DFT results

Formula & System & Method & Remark & Result \\
\hline
hydroxylated α-cristobalite SiO$_2$(101) (single silanols, 4.9 OH/nm²) & Cl atom (in CHCl3MoO2; bonded to Mo; Cl-Mo 2.26 Å) of the adsorbed product of the step O-MoCl4* + HCOOH → O-MoCl3(O2CH)* + HCl (earlier: MoCl5 binds at O-H and loses Cl as HCl), adsorbed at an areal density of 0.61/nm² & r2SCAN on r2SCAN+rVV10 geometries & the product may have lower forms & Bader atomic charge q(Cl) in the electronic ground state -0.43 e; Q$_{Bader}$ of Cl (final state, incl. core-hole charge) 0.13 e; increase in the adsorbate's Bader electron population with the core hole (an overestimate of the charge transfer) 0.18 \\
hydroxylated α-Al2O3(0001), with 15.3 bridging OH per nm² & Cl atom (in Cl2P; bonded to P; accepting an H bond from O; one of 2 alike) of reacted PCl3 (split into Cl2P (on O) and HCl (with H from the slab, with no bond to the surface)), coverage 0.73 per nm² & r2SCAN on r2SCAN+rVV10 geometries & other products may be lower & Bader atomic charge q(Cl) in the electronic ground state -0.54 e; Q$_{Bader}$ of Cl (final state, incl. core-hole charge) 0.10 e; increase in the adsorbate's Bader electron population with the core hole (an overestimate of the charge transfer) 0.18; spread of the Cl 2p3/2 initial-state shifts across like atoms (highest minus lowest) 0.21 eV \\
(111) surface of iridium with 25% of its fcc hollows occupied by oxygen in a 2×2 superstructure & Cl atom (bonded to W; Cl-W 2.31 Å) of intact adsorbed WCl5, adsorbed at an areal density of 0.98/nm² & r2SCAN on r2SCAN+rVV10 geometries & a bond of the surface opens & Bader atomic charge q(Cl) in the electronic ground state -0.49 e; Q$_{Bader}$ of Cl (final state, incl. core-hole charge) 0.05 e; increase in the adsorbate's Bader electron population with the core hole (an overestimate of the charge transfer) 0.88 \\
Si(100)-(2×1), with one Cl on each dimer atom & surface Cl atom (bonded to Si; level with the adsorbate-free surface's top heavy atom; one of 2 alike) beside reacted GaEt3 (split into C4H10ClGa (with Cl from the slab, with no bond to the surface) and C2H5 (on Si)), coverage 0.85 per nm² & r2SCAN on r2SCAN+rVV10 geometries & other products may be lower & Bader atomic charge q(Cl) in the electronic ground state -0.74 e; Q$_{Bader}$ of Cl (final state, incl. core-hole charge) -0.02 e; spread of the Cl 2p3/2 initial-state shifts across like atoms (highest minus lowest) 0.06 eV \\